First-principles data

Crystal	System	Method	Remark	Result
•N≡Ga3 dangling bond with an added H, near the interface of Si3N4 on polar-face GaN	in the GaN, 1.1 Å away from interface 2 with Si3N4, nitrogen face (000-1)	HSE06	one site in one model; a lower structure may be missing; not checked against measurements	binding energy of H relative to a free H atom (positive if bound), charge state 0 before and after binding 4.89 eV; H BE w.r.t. isolated atom (Fermi level at GaN VB maximum, positive = bound) 4.89 eV; BE w.r.t. free H atom (positive = bound, midgap E_F in GaN) 4.70 eV; H binding energy relative to the gas-phase atom (positive when bound, electron chemical potential at the GaN CBM) 3.09 eV
one H sitting in an O vacancy of amorphous In-Sb oxide having In:Sb = 5:1	In–H–In bridge in charge state -1, bonds of 1.83 and 2.11 Å, min. H···O separation 2.55 Å	r2SCAN	a learned potential made the glass; this method's wavenumbers just missed their lab check	top harmonic frequency among the H vibrations 1486 cm⁻¹; net atomic charge of H from Bader analysis -0.46 e
the product complex of the gas-phase ligand exchange Ti(CH3)Cl3 + Al(C2H5)3 → Ti(C2H5)(CH3)Cl2 + Al(C2H5)2Cl	singlet	r²SCAN-D4//ωB97X-D3(BJ)	not checked against measurements	ΔH_298 with respect to the isolated reactants -83.0 kJ mol⁻¹
antiparallel bilayer of Sb2Te3 sliding from AbCaB CbAcB to AbCaB AcBaC stacking	registry given bottom first, anions in caps	r²SCAN+rVV10	not checked against measurements	shear domain-wall energy per unit length in the FK model 0.874 eV/nm; γ_DW (tensile, Frenkel-Kontorova) 1.432 eV/nm; tensile DW width (FK model) 5.97 nm